First-principles data

compound & space group & functional & volume [Å³/atom] \\
\hline
ZrSSe & P-6m2 & optB88-vdW & 24.3 \\
KLaTiBiO6 & F-43m & PBEsol & 13.7 \\